Simulation summary

r2SCAN on r2SCAN+rVV10 geometries predicts that a C atom (in a molecule with no bond to the surface; bonded to O and 2 C; one of 2 alike) of intact adsorbed acetylacetone (enol) on α-cristobalite SiO2(101) with 4.9 single silanols per nm² (coverage 0.61 per nm²) has a ground-state partial charge on C from Bader analysis of 0.78 e, a Bader charge on C in the core-hole state, including the charge of the hole of -0.32 e and a screening electrons gained by the adsorbate with the core hole (Bader count, which overstates charge transfer) of 0.08.

r2SCAN on r2SCAN+rVV10 geometries predicts that a C atom (in C4H12NSi; bonded to 3 H and C; one of 2 alike) of reacted SiH3(NEt2) (split into C4H12NSi (on Al and O) and H (on Al)) on clean (0001)-oriented α-Al2O3 surface (θ = 0.73 nm⁻²) (remark: other products may be lower) has a ground-state partial charge on C from Bader analysis of 0.02 e, a Bader charge on C in the core-hole state, including the charge of the hole of -1.11 e, a screening electrons gained by the adsorbate with the core hole (Bader count, which overstates charge transfer) of 0.09 and a full span of initial-state C 1s XPS shifts within the set of like atoms (highest − lowest) of 0.23 eV.

r2SCAN on r2SCAN+rVV10 geometries gives a C atom (bonded to 3 H and C; one of 2 alike) of intact adsorbed AlMe2(OiPr) on AlN(0001) with 75% NH2 and 25% NH3 on the top-layer Al sites (θ = 1.00 nm⁻²) (remark: the slab has an unscreened polarization field) a ground-state partial charge on C from Bader analysis of 0.01 e, a Bader charge on C in the core-hole state, including the charge of the hole of -1.09 e and a screening electrons gained by the adsorbate with the core hole (Bader count, which overstates charge transfer) of 0.08.

r2SCAN on r2SCAN+rVV10 geometries gives a C atom (in C9H10O3Ru; bonded to 3 C, and to Ru of the surface) of reacted tricarbonyl(2,3-dimethylbutadiene)ruthenium (split into C8H10O2Ru (on Ru) and CO (on Ru)) on pristine ruthenium (0001) substrate (θ = 0.99 nm⁻²) (remark: other products may be lower) a ground-state partial charge on C from Bader analysis of -0.07 e, a Bader charge on C in the core-hole state, including the charge of the hole of -1.08 e and a screening electrons gained by the adsorbate with the core hole (Bader count, which overstates charge transfer) of 0.92.

r2SCAN on r2SCAN+rVV10 geometries gives a C atom (bonded to H, 2 C and Pt) of intact adsorbed Pt(MeCp)Me3 on clean Si(100)-p(2×2) surface with asymmetric dimers (θ = 0.85 nm⁻²) (remark: partly dissociated, with a bond stretched by over 18%; at best metastable, as a reacted form is lower) a ground-state partial charge on C from Bader analysis of -0.14 e.

r2SCAN on r2SCAN+rVV10 geometries predicts that a C atom (in C14H17Ru; bonded to 3 H and C; 3.3 Å above the adsorbate-free surface's top heavy atom) of reacted Ru(EtCp)2 (split into C14H17Ru (on Ir) and H (on Ir)) on pristine iridium (111) substrate (θ = 0.98 nm⁻²) (remark: other products may be lower) has a ground-state partial charge on C from Bader analysis of -0.02 e, a Bader charge on C in the core-hole state, including the charge of the hole of -1.13 e and a screening electrons gained by the adsorbate with the core hole (Bader count, which overstates charge transfer) of 0.61.

DFT-r2SCAN gives titanium substituting for silicon in 4H-CSi (4H polytype, charge 0, on the Si site with 4 C at 1.88 to 1.89 Å, atom: C with 3 Si at 1.86 to 1.87 Å and 1 Ti at 2.00 Å, 2.0 Å from the defect) a ground-state q_Bader(C) of -2.51 e and a defect-induced change in the Bader charge on carbon of 0.22 e.

r2SCAN on r2SCAN+rVV10 geometries gives a C atom (in C2H5; bonded to 2 H and C, and to 3 Mo of the surface; one of 2 alike) of the adsorbed product of the step ZnEt* → Zn* + Et* (earlier: ZnEt2 dissociates at its bond to Et) on pristine molybdenum (110) substrate (θ = 0.89 nm⁻²) (remark: the product may have lower forms) a ground-state partial charge on C from Bader analysis of -0.48 e, a Bader charge on C in the core-hole state, including the charge of the hole of -1.23 e, a screening electrons gained by the adsorbate with the core hole (Bader count, which overstates charge transfer) of 0.66 and a full span of initial-state C 1s XPS shifts within the set of like atoms (highest − lowest) of 0.12 eV.

r2SCAN on r2SCAN+rVV10 geometries gives a C atom (bonded to 3 H and C; one of 2 alike) of intact adsorbed acetone on bare Rh(111) (coverage 1.01 per nm²) a ground-state partial charge on C from Bader analysis of -0.02 e, a Bader charge on C in the core-hole state, including the charge of the hole of -1.12 e and a screening electrons gained by the adsorbate with the core hole (Bader count, which overstates charge transfer) of 0.54.

r2SCAN on r2SCAN+rVV10 geometries gives a C atom (bonded to H and 2 C, and to Si of the surface) of intact adsorbed pyridine on bare Pnma-NiSi(010) (shortest cell edge along b) (θ = 0.89 nm⁻²) (remark: the thin slab distorts; the surface is metastable, as it has a lower form) a ground-state partial charge on C from Bader analysis of -0.21 e, a Bader charge on C in the core-hole state, including the charge of the hole of -1.37 e and a screening electrons gained by the adsorbate with the core hole (Bader count, which overstates charge transfer) of 0.67.

r2SCAN on r2SCAN+rVV10 geometries predicts that a C atom (in C2H6ClSi; bonded to 3 H and Si; one of 2 alike) of reacted SiMe2Cl2 (split into C2H6ClSi (on Al and Ni) and Cl (on Al and Ni)) on bare NiAl(110) (coverage 1.08 per nm²) (remark: other products may be lower) has a ground-state partial charge on C from Bader analysis of -0.78 e, a Bader charge on C in the core-hole state, including the charge of the hole of -1.41 e and a screening electrons gained by the adsorbate with the core hole (Bader count, which overstates charge transfer) of 0.60.

r2SCAN on r2SCAN+rVV10 geometries gives a C atom (in C8H10O2Ru; bonded to O and Ru, and to Pt of the surface; one of 2 alike) of the adsorbed product of the step Ru(dmbd)(CO)3 → Ru(dmbd)(CO)2* + CO* (dmbd = 2,3-dimethylbutadiene) on bare Pt(111) (coverage 0.94 per nm²) (remark: the program warned about the relaxation's electronic state; the product may have lower forms) a ground-state partial charge on C from Bader analysis of 0.94 e, a Bader charge on C in the core-hole state, including the charge of the hole of 0.25 e, a screening electrons gained by the adsorbate with the core hole (Bader count, which overstates charge transfer) of 1.01 and a full span of initial-state C 1s XPS shifts within the set of like atoms (highest − lowest) of 0.07 eV.

r2SCAN on r2SCAN+rVV10 geometries predicts that a C atom (bonded to H and 2 C) of intact adsorbed acetylacetone (enol) on bare GaAs(110) (coverage 0.74 per nm²) has a ground-state partial charge on C from Bader analysis of 0.15 e.

r2SCAN on r2SCAN+rVV10 geometries gives a C atom (bonded to 3 H and C; one of 4 alike) of intact adsorbed SiH3(NiPr2) on amorphous HfO2 with 6.7 OH per nm² (coverage 0.84 per nm²) (remark: one small patch, and a learned potential made the glass) a ground-state partial charge on C from Bader analysis of 0.00 e, a Bader charge on C in the core-hole state, including the charge of the hole of -1.10 e, a screening electrons gained by the adsorbate with the core hole (Bader count, which overstates charge transfer) of 0.07 and a full span of initial-state C 1s XPS shifts within the set of like atoms (highest − lowest) of 0.22 eV.

r2SCAN on r2SCAN+rVV10 geometries predicts that a C atom (bonded to 3 H and C) of intact adsorbed EtSH on clean (100) surface of TiN (θ = 0.86 nm⁻²) (remark: the hole is probably overscreened in this small cell) has a Bader charge on C in the core-hole state, including the charge of the hole of -1.17 e and a screening electrons gained by the adsorbate with the core hole (Bader count, which overstates charge transfer) of 0.66.

r2SCAN on r2SCAN+rVV10 geometries gives a C atom (in C4H10AlO; bonded to 3 H and Al) of reacted AlMe2(OiPr) (split into C4H10AlO (on Al and Ru) and CH3 (on Ru)) on clean (110) surface of RuAl (θ = 1.00 nm⁻²) (remark: other products may be lower; the hole is probably overscreened in this small cell) a Bader charge on C in the core-hole state, including the charge of the hole of -1.33 e and a screening electrons gained by the adsorbate with the core hole (Bader count, which overstates charge transfer) of 0.60.